Calculated properties

oxidative insertion of Ru(dmbd)(CO)2 into PH3 affording RuH(dmbd)(PH2)(CO)2 in the gas phase, dmbd: 2,3-dimethylbutadiene
functional: transition-state theory with Eckart tunneling on PBE0-D3(BJ)//ωB97X-D3(BJ)
remark: the same calculation in ωB97M-V missed its lab check on rates; a lower saddle may exist; overstated, as the saddle lies below the reactants; may be far slower at low pressure; the pair may be trapped as a complex
decadic logarithm of the reaction rate constant in cm³ per molecule per second at 100 °C in the high-pressure limit: -9.4
decadic logarithm of the reaction rate constant in cm³ per molecule per second at 200 °C in the high-pressure limit: -9.7
decadic logarithm of the reaction rate constant in cm³ per molecule per second at 300 °C in the high-pressure limit: -10.2
decadic logarithm of the reaction rate constant in cm³ per molecule per second at 400 °C in the high-pressure limit: -10.7

gas-phase reaction WCl5 + SiH3OH → W(OSiH3)Cl4 + HCl, second reactant: a molecular model of a lone silanol, in its smallest model; surface modeled: silica
functional: transition-state theory with Eckart tunneling on CCSD(T)//ωB97X-D3(BJ)
remark: not checked against measurements; strong spin-orbit coupling is left out; its basis overbinds saddles with such heavy atoms, so the barrier is probably too low
decadic logarithm of the reaction rate constant in cm³ per molecule per second at 100 °C in the high-pressure limit: -14.1
decadic logarithm of the reaction rate constant in cm³ per molecule per second at 200 °C in the high-pressure limit: -14.2
decadic logarithm of the reaction rate constant in cm³ per molecule per second at 300 °C in the high-pressure limit: -14.2
decadic logarithm of the reaction rate constant in cm³ per molecule per second at 400 °C in the high-pressure limit: -14.2

gas-phase abstraction W((CH3)3CN)2(N(CH3)2)2 + H → W((CH3)3CN)2(CH3NCH2)(N(CH3)2) + H2
functional: transition-state theory with Eckart tunneling on PW6B95-D3(BJ)//ωB97X-D3(BJ)
remark: not checked against measurements
decadic logarithm of the reaction rate constant in cm³ per molecule per second at 100 °C in the high-pressure limit: -11.1
decadic logarithm of the reaction rate constant in cm³ per molecule per second at 200 °C in the high-pressure limit: -11.0
decadic logarithm of the reaction rate constant in cm³ per molecule per second at 300 °C in the high-pressure limit: -10.8
decadic logarithm of the reaction rate constant in cm³ per molecule per second at 400 °C in the high-pressure limit: -10.7

gas-phase ligand-exchange reaction InH(CH3)2 + SiH4 → InH2(CH3) + SiH3CH3
functional: transition-state theory with Eckart tunneling on CCSD(T)//ωB97X-D3(BJ)
remark: not checked against measurements; its basis overbinds saddles with such heavy atoms, so the barrier is probably too low
decadic logarithm of the reaction rate constant in cm³ per molecule per second at 100 °C in the high-pressure limit: -31.2
decadic logarithm of the reaction rate constant in cm³ per molecule per second at 200 °C in the high-pressure limit: -27.5
decadic logarithm of the reaction rate constant in cm³ per molecule per second at 300 °C in the high-pressure limit: -25.0
decadic logarithm of the reaction rate constant in cm³ per molecule per second at 400 °C in the high-pressure limit: -23.2

gas-phase reaction Mo(MeCp)(CO)(NO) + Si(OH)(OSiH3)3 → MoH(OSi(OSiH3)3)(MeCp)(CO)(NO), second reactant: a molecular model of a lone silanol; surface modeled: silica
functional: transition-state theory with Eckart tunneling on PW6B95-D3(BJ)//ωB97X-D3(BJ)
remark: not checked against measurements; overstated, as the saddle lies below the reactants
decadic logarithm of the reaction rate constant in cm³ per molecule per second at 100 °C in the high-pressure limit: -13.1
decadic logarithm of the reaction rate constant in cm³ per molecule per second at 200 °C in the high-pressure limit: -14.1
decadic logarithm of the reaction rate constant in cm³ per molecule per second at 300 °C in the high-pressure limit: -14.7
decadic logarithm of the reaction rate constant in cm³ per molecule per second at 400 °C in the high-pressure limit: -15.1

protonolysis reaction WH(CH3)5(g) + H2(g) → WH2(CH3)4(g) + CH4(g)
functional: transition-state theory with Eckart tunneling on CCSD(T)//ωB97X-D3(BJ)
remark: the same calculation in ωB97M-V missed its lab check on rates; its basis overbinds saddles with such heavy atoms, so the barrier is probably too low
decadic logarithm of the reaction rate constant in cm³ per molecule per second at 100 °C in the high-pressure limit: -16.5
decadic logarithm of the reaction rate constant in cm³ per molecule per second at 200 °C in the high-pressure limit: -15.7
decadic logarithm of the reaction rate constant in cm³ per molecule per second at 300 °C in the high-pressure limit: -15.2
decadic logarithm of the reaction rate constant in cm³ per molecule per second at 400 °C in the high-pressure limit: -14.8

gas-phase protolysis Pt(acac)2 + HN(CH3)2 → Pt(N(CH3)2)(acac) + Hacac, Hacac: acetylacetone (enol), acac: acetylacetonate
functional: transition-state theory with Eckart tunneling on PBE0-D3(BJ)//ωB97X-D3(BJ)
remark: the same calculation in ωB97M-V missed its lab check on rates
decadic logarithm of the reaction rate constant in cm³ per molecule per second at 100 °C in the high-pressure limit: -27.3
decadic logarithm of the reaction rate constant in cm³ per molecule per second at 200 °C in the high-pressure limit: -24.5
decadic logarithm of the reaction rate constant in cm³ per molecule per second at 300 °C in the high-pressure limit: -22.7
decadic logarithm of the reaction rate constant in cm³ per molecule per second at 400 °C in the high-pressure limit: -21.4

gas-phase ligand-exchange reaction SiBr3CH3 + Al(CH3)3 → SiBr2(CH3)2 + Al(CH3)2Br
functional: transition-state theory with Eckart tunneling on ωB97M-V//ωB97X-D3(BJ)
remark: not checked against measurements
decadic logarithm of the reaction rate constant in cm³ per molecule per second at 100 °C in the high-pressure limit: -27.5
decadic logarithm of the reaction rate constant in cm³ per molecule per second at 200 °C in the high-pressure limit: -25.0
decadic logarithm of the reaction rate constant in cm³ per molecule per second at 300 °C in the high-pressure limit: -23.3
decadic logarithm of the reaction rate constant in cm³ per molecule per second at 400 °C in the high-pressure limit: -22.1

protonolysis reaction Al(CH3)2Cl(g) + CH3SH(g) → Al(CH3S)(CH3)Cl(g) + CH4(g)
functional: transition-state theory with Eckart tunneling on ωB97M-V//ωB97X-D3(BJ)
remark: this method missed its lab check on rates
decadic logarithm of the reaction rate constant in cm³ per molecule per second at 100 °C in the high-pressure limit: -18.2
decadic logarithm of the reaction rate constant in cm³ per molecule per second at 200 °C in the high-pressure limit: -17.5
decadic logarithm of the reaction rate constant in cm³ per molecule per second at 300 °C in the high-pressure limit: -17.0
decadic logarithm of the reaction rate constant in cm³ per molecule per second at 400 °C in the high-pressure limit: -16.5

gas-phase ligand-exchange reaction Pt(CH2CHCH2)2 + Si2H6 → PtH(CH2CHCH2) + CH2CHCH2SiH2SiH3
functional: transition-state theory with Eckart tunneling on r2SCAN-D4//ωB97X-D3(BJ)
remark: not checked against measurements; a lower saddle may exist
decadic logarithm of the reaction rate constant in cm³ per molecule per second at 100 °C in the high-pressure limit: -22.4
decadic logarithm of the reaction rate constant in cm³ per molecule per second at 200 °C in the high-pressure limit: -20.0
decadic logarithm of the reaction rate constant in cm³ per molecule per second at 300 °C in the high-pressure limit: -18.9
decadic logarithm of the reaction rate constant in cm³ per molecule per second at 400 °C in the high-pressure limit: -18.2

gas-phase ligand-exchange reaction Si(CH3)4 + GeH4 → SiH(CH3)3 + GeH3CH3
functional: transition-state theory with Eckart tunneling on ωB97M-V//ωB97X-D3(BJ)
remark: not checked against measurements
decadic logarithm of the reaction rate constant in cm³ per molecule per second at 100 °C in the high-pressure limit: -60.7
decadic logarithm of the reaction rate constant in cm³ per molecule per second at 200 °C in the high-pressure limit: -50.6
decadic logarithm of the reaction rate constant in cm³ per molecule per second at 300 °C in the high-pressure limit: -44.0
decadic logarithm of the reaction rate constant in cm³ per molecule per second at 400 °C in the high-pressure limit: -39.3

protonolysis reaction BBr(OCH3)2(g) + CH3OH(g) → B(OCH3)3(g) + HBr(g)
functional: transition-state theory with Eckart tunneling on PBE0-D3(BJ)//ωB97X-D3(BJ)
remark: the same calculation in ωB97M-V missed its lab check on rates; overstated, as the saddle lies below the reactants
decadic logarithm of the reaction rate constant in cm³ per molecule per second at 100 °C in the high-pressure limit: -15.8
decadic logarithm of the reaction rate constant in cm³ per molecule per second at 200 °C in the high-pressure limit: -15.7
decadic logarithm of the reaction rate constant in cm³ per molecule per second at 300 °C in the high-pressure limit: -15.5
decadic logarithm of the reaction rate constant in cm³ per molecule per second at 400 °C in the high-pressure limit: -15.4

protonolysis reaction InHF2(g) + H2(g) → InH2F(g) + HF(g)
functional: transition-state theory with Eckart tunneling on CCSD(T)//ωB97X-D3(BJ)
remark: the same calculation in ωB97M-V missed its lab check on rates; its basis overbinds saddles with such heavy atoms, so the barrier is probably too low
decadic logarithm of the reaction rate constant in cm³ per molecule per second at 100 °C in the high-pressure limit: -23.2
decadic logarithm of the reaction rate constant in cm³ per molecule per second at 200 °C in the high-pressure limit: -20.8
decadic logarithm of the reaction rate constant in cm³ per molecule per second at 300 °C in the high-pressure limit: -19.2
decadic logarithm of the reaction rate constant in cm³ per molecule per second at 400 °C in the high-pressure limit: -18.1

protolytic cleavage of a ligand from PtF6 by HN(CH3)2 yielding Pt(N(CH3)2)F5 and HF in the gas phase
functional: transition-state theory with Eckart tunneling on PW6B95-D3(BJ)//ωB97X-D3(BJ)
remark: the same calculation in ωB97M-V missed its lab check on rates; in ωB97M-V at 300 °C it's limited by collisions, so only an upper bound; needs a change of spin, so may be far slower; overstated, as the saddle lies below the reactants; strong spin-orbit coupling is left out
log10 of the triplet-channel high-pressure limiting rate coefficient in cm³ molecule⁻¹ s⁻¹ at 100 °C: -9.5
log10 of the triplet-channel high-pressure limiting rate coefficient in cm³ molecule⁻¹ s⁻¹ at 200 °C: -9.4
log10 of the triplet-channel high-pressure limiting rate coefficient in cm³ molecule⁻¹ s⁻¹ at 300 °C: -9.4
log10 of the triplet-channel high-pressure limiting rate coefficient in cm³ molecule⁻¹ s⁻¹ at 400 °C: -9.3

the gas-phase reaction Hf(CH3O)(MeCp)2(CH3) + cyclo[CH2SiH2CH2SiH2] → Hf(CH2SiH2CH2SiH2(cyclo[CHCHCHCHC(CH3)]))(CH3O)(MeCp)(CH3), second reactant: a molecular model of a carbosilane ring of two Si; surface modeled: a low-k organosilicate
functional: transition-state theory with Eckart tunneling on PW6B95-D3(BJ)//ωB97X-D3(BJ)
remark: not checked against measurements; another of the model's groups binds in the highest saddle, which may lie too low
decadic logarithm of the reaction rate constant in cm³ per molecule per second at 100 °C in the high-pressure limit: -42.5
decadic logarithm of the reaction rate constant in cm³ per molecule per second at 200 °C in the high-pressure limit: -36.9
decadic logarithm of the reaction rate constant in cm³ per molecule per second at 300 °C in the high-pressure limit: -33.2
decadic logarithm of the reaction rate constant in cm³ per molecule per second at 400 °C in the high-pressure limit: -30.6

the gas-phase protolysis Ni(dmap)2 + N2H4 → Ni(NH2NH)(dmap) + Hdmap, Hdmap: 1-dimethylamino-2-propanol, dmap: 1-dimethylamino-2-propoxide
functional: transition-state theory with Eckart tunneling on PW6B95-D3(BJ)//ωB97X-D3(BJ)
remark: the same calculation in ωB97M-V missed its lab check on rates; spin-contaminated; part of the path wasn't followed, so the barrier may be higher
decadic logarithm of the reaction rate constant in cm³ per molecule per second at 100 °C in the high-pressure limit: -23.6
decadic logarithm of the reaction rate constant in cm³ per molecule per second at 200 °C in the high-pressure limit: -21.6
decadic logarithm of the reaction rate constant in cm³ per molecule per second at 300 °C in the high-pressure limit: -20.3
decadic logarithm of the reaction rate constant in cm³ per molecule per second at 400 °C in the high-pressure limit: -19.3

gas-phase abstraction Mo((CH3)3CN)2Cl2 + H → Mo(CH3C(CH2)(CH3)N)((CH3)3CN)Cl2 + H2
functional: transition-state theory with Eckart tunneling on r2SCAN-D4//ωB97X-D3(BJ)
remark: not checked against measurements
decadic logarithm of the reaction rate constant in cm³ per molecule per second at 100 °C in the high-pressure limit: -12.3
decadic logarithm of the reaction rate constant in cm³ per molecule per second at 200 °C in the high-pressure limit: -11.9
decadic logarithm of the reaction rate constant in cm³ per molecule per second at 300 °C in the high-pressure limit: -11.7
decadic logarithm of the reaction rate constant in cm³ per molecule per second at 400 °C in the high-pressure limit: -11.5

the gas-phase abstraction Rh(Me-amd)(CO)2 + O → Rh(CH3NC(CH2)NCH3)(CO)2 + OH, Me-amd: N,N'-dimethylacetamidinate
functional: transition-state theory with Eckart tunneling on r2SCAN-D4//ωB97X-D3(BJ)
remark: not checked against measurements; overstated, as the saddle lies below the reactants
decadic logarithm of the reaction rate constant in cm³ per molecule per second at 100 °C in the high-pressure limit: -9.2
decadic logarithm of the reaction rate constant in cm³ per molecule per second at 200 °C in the high-pressure limit: -9.2
decadic logarithm of the reaction rate constant in cm³ per molecule per second at 300 °C in the high-pressure limit: -9.2
decadic logarithm of the reaction rate constant in cm³ per molecule per second at 400 °C in the high-pressure limit: -9.1

gas-phase protolysis MgCp2 + HI → MgCpI + CpH
functional: transition-state theory with Eckart tunneling on r2SCAN-D4//ωB97X-D3(BJ)
remark: the same calculation in ωB97M-V missed its lab check on rates
decadic logarithm of the reaction rate constant in cm³ per molecule per second at 100 °C in the high-pressure limit: -15.5
decadic logarithm of the reaction rate constant in cm³ per molecule per second at 200 °C in the high-pressure limit: -14.9
decadic logarithm of the reaction rate constant in cm³ per molecule per second at 300 °C in the high-pressure limit: -14.5
decadic logarithm of the reaction rate constant in cm³ per molecule per second at 400 °C in the high-pressure limit: -14.2

gas-phase ligand-exchange reaction GeH2(CH2CH3)2 + Zn(C2H5)2 → GeH(CH2CH3)3 + ZnH(C2H5)
functional: transition-state theory with Eckart tunneling on r2SCAN-D4//ωB97X-D3(BJ)
remark: not checked against measurements
decadic logarithm of the reaction rate constant in cm³ per molecule per second at 100 °C in the high-pressure limit: -32.8
decadic logarithm of the reaction rate constant in cm³ per molecule per second at 200 °C in the high-pressure limit: -29.3
decadic logarithm of the reaction rate constant in cm³ per molecule per second at 300 °C in the high-pressure limit: -27.0
decadic logarithm of the reaction rate constant in cm³ per molecule per second at 400 °C in the high-pressure limit: -25.4

gas-phase ligand-exchange reaction GeH4 + Al(C2H5)3 → GeH3CH2CH3 + AlH(C2H5)2
functional: transition-state theory with Eckart tunneling on ωB97M-V//ωB97X-D3(BJ)
remark: not checked against measurements
decadic logarithm of the reaction rate constant in cm³ per molecule per second at 100 °C in the high-pressure limit: -29.9
decadic logarithm of the reaction rate constant in cm³ per molecule per second at 200 °C in the high-pressure limit: -26.6
decadic logarithm of the reaction rate constant in cm³ per molecule per second at 300 °C in the high-pressure limit: -24.4
decadic logarithm of the reaction rate constant in cm³ per molecule per second at 400 °C in the high-pressure limit: -22.8

protonolysis reaction TiCl3F(g) + HCl(g) → TiCl4(g) + HF(g)
functional: transition-state theory with Eckart tunneling on r2SCAN-D4//ωB97X-D3(BJ)
remark: the same calculation in ωB97M-V missed its lab check on rates
decadic logarithm of the reaction rate constant in cm³ per molecule per second at 100 °C in the high-pressure limit: -19.8
decadic logarithm of the reaction rate constant in cm³ per molecule per second at 200 °C in the high-pressure limit: -18.4
decadic logarithm of the reaction rate constant in cm³ per molecule per second at 300 °C in the high-pressure limit: -17.5
decadic logarithm of the reaction rate constant in cm³ per molecule per second at 400 °C in the high-pressure limit: -16.8

protonolysis reaction Ti(NH2)I3(g) + NH3(g) → Ti(NH2)2I2(g) + HI(g)
functional: transition-state theory with Eckart tunneling on ωB97M-V//ωB97X-D3(BJ)
remark: this method missed its lab check on rates
decadic logarithm of the reaction rate constant in cm³ per molecule per second at 100 °C in the high-pressure limit: -20.8
decadic logarithm of the reaction rate constant in cm³ per molecule per second at 200 °C in the high-pressure limit: -19.3
decadic logarithm of the reaction rate constant in cm³ per molecule per second at 300 °C in the high-pressure limit: -18.3
decadic logarithm of the reaction rate constant in cm³ per molecule per second at 400 °C in the high-pressure limit: -17.6

formation of SiHF2SiHI2 from SiH2I2 and SiF2 via gas-phase insertion
functional: transition-state theory with Eckart tunneling on PBE0-D3(BJ)//ωB97X-D3(BJ)
remark: the same calculation in ωB97M-V missed its lab check on rates; may be far slower at low pressure
decadic logarithm of the reaction rate constant in cm³ per molecule per second at 100 °C in the high-pressure limit: -25.9
decadic logarithm of the reaction rate constant in cm³ per molecule per second at 200 °C in the high-pressure limit: -23.5
decadic logarithm of the reaction rate constant in cm³ per molecule per second at 300 °C in the high-pressure limit: -21.9
decadic logarithm of the reaction rate constant in cm³ per molecule per second at 400 °C in the high-pressure limit: -20.8

protonolysis reaction SiHF2N(CH3)2(g) + HF(g) → SiF3N(CH3)2(g) + H2(g)
functional: transition-state theory with Eckart tunneling on PW6B95-D3(BJ)//ωB97X-D3(BJ)
remark: the same calculation in ωB97M-V missed its lab check on rates
decadic logarithm of the reaction rate constant in cm³ per molecule per second at 100 °C in the high-pressure limit: -28.1
decadic logarithm of the reaction rate constant in cm³ per molecule per second at 200 °C in the high-pressure limit: -25.1
decadic logarithm of the reaction rate constant in cm³ per molecule per second at 300 °C in the high-pressure limit: -23.1
decadic logarithm of the reaction rate constant in cm³ per molecule per second at 400 °C in the high-pressure limit: -21.6

protonolysis reaction Ta(OH)3I2(g) + H2O(g) → Ta(OH)4I(g) + HI(g)
functional: transition-state theory with Eckart tunneling on r2SCAN-D4//ωB97X-D3(BJ)
remark: the same calculation in ωB97M-V missed its lab check on rates; overstated, as the saddle lies below the reactants
decadic logarithm of the reaction rate constant in cm³ per molecule per second at 100 °C in the high-pressure limit: -11.1
decadic logarithm of the reaction rate constant in cm³ per molecule per second at 200 °C in the high-pressure limit: -11.8
decadic logarithm of the reaction rate constant in cm³ per molecule per second at 300 °C in the high-pressure limit: -12.2
decadic logarithm of the reaction rate constant in cm³ per molecule per second at 400 °C in the high-pressure limit: -12.4

protonolysis reaction SnCl2(g) + HBr(g) → SnBrCl(g) + HCl(g)
functional: transition-state theory with Eckart tunneling on r2SCAN-D4//ωB97X-D3(BJ)
remark: the same calculation in ωB97M-V missed its lab check on rates; overstated, as the saddle lies below the reactants
decadic logarithm of the reaction rate constant in cm³ per molecule per second at 100 °C in the high-pressure limit: -9.6
decadic logarithm of the reaction rate constant in cm³ per molecule per second at 200 °C in the high-pressure limit: -9.9
decadic logarithm of the reaction rate constant in cm³ per molecule per second at 300 °C in the high-pressure limit: -10.3
decadic logarithm of the reaction rate constant in cm³ per molecule per second at 400 °C in the high-pressure limit: -10.6

gas-phase ligand exchange Ti(N(CH3)2)4 + Al(CH3)2Cl → Ti(N(CH3)2)3Cl + Al(N(CH3)2)(CH3)2
functional: transition-state theory with Eckart tunneling on ωB97M-V//ωB97X-D3(BJ)
remark: not checked against measurements; a lower saddle may exist; overstated, as the saddle lies below the reactants
decadic logarithm of the reaction rate constant in cm³ per molecule per second at 100 °C in the high-pressure limit: -9.6
decadic logarithm of the reaction rate constant in cm³ per molecule per second at 200 °C in the high-pressure limit: -9.7
decadic logarithm of the reaction rate constant in cm³ per molecule per second at 300 °C in the high-pressure limit: -10.4
decadic logarithm of the reaction rate constant in cm³ per molecule per second at 400 °C in the high-pressure limit: -11.2

gas-phase abstraction Rh(MeCp)(chd) + CH3 → Rh(cyclo[CH2CHCHCHCHCH])(MeCp) + CH4, chd: 1,3-cyclohexadiene
functional: transition-state theory with Eckart tunneling on PW6B95-D3(BJ)//ωB97X-D3(BJ)
remark: not checked against measurements
decadic logarithm of the reaction rate constant in cm³ per molecule per second at 100 °C in the high-pressure limit: -15.6
decadic logarithm of the reaction rate constant in cm³ per molecule per second at 200 °C in the high-pressure limit: -15.2
decadic logarithm of the reaction rate constant in cm³ per molecule per second at 300 °C in the high-pressure limit: -14.8
decadic logarithm of the reaction rate constant in cm³ per molecule per second at 400 °C in the high-pressure limit: -14.5

protonolysis reaction TaBr2I3(g) + HI(g) → TaBrI4(g) + HBr(g)
functional: transition-state theory with Eckart tunneling on ωB97M-V//ωB97X-D3(BJ)
remark: this method missed its lab check on rates
decadic logarithm of the reaction rate constant in cm³ per molecule per second at 100 °C in the high-pressure limit: -18.9
decadic logarithm of the reaction rate constant in cm³ per molecule per second at 200 °C in the high-pressure limit: -17.8
decadic logarithm of the reaction rate constant in cm³ per molecule per second at 300 °C in the high-pressure limit: -17.0
decadic logarithm of the reaction rate constant in cm³ per molecule per second at 400 °C in the high-pressure limit: -16.4

gas-phase abstraction Ti(N(CH3)2)2Cl2 + SiCl3 → Ti(N(CH3)2)2Cl + SiCl4
functional: transition-state theory with Eckart tunneling on PW6B95-D3(BJ)//ωB97X-D3(BJ)
remark: not checked against measurements; overstated, as the saddle lies below the reactants
decadic logarithm of the reaction rate constant in cm³ per molecule per second at 100 °C in the high-pressure limit: -15.4
decadic logarithm of the reaction rate constant in cm³ per molecule per second at 200 °C in the high-pressure limit: -15.6
decadic logarithm of the reaction rate constant in cm³ per molecule per second at 300 °C in the high-pressure limit: -15.7
decadic logarithm of the reaction rate constant in cm³ per molecule per second at 400 °C in the high-pressure limit: -15.8

gas-phase ligand-exchange reaction SiHCl3 + Ga(CH3)3 → SiCl3CH3 + GaH(CH3)2
functional: transition-state theory with Eckart tunneling on PBE0-D3(BJ)//ωB97X-D3(BJ)
remark: not checked against measurements
decadic logarithm of the reaction rate constant in cm³ per molecule per second at 100 °C in the high-pressure limit: -27.3
decadic logarithm of the reaction rate constant in cm³ per molecule per second at 200 °C in the high-pressure limit: -24.8
decadic logarithm of the reaction rate constant in cm³ per molecule per second at 300 °C in the high-pressure limit: -23.1
decadic logarithm of the reaction rate constant in cm³ per molecule per second at 400 °C in the high-pressure limit: -21.9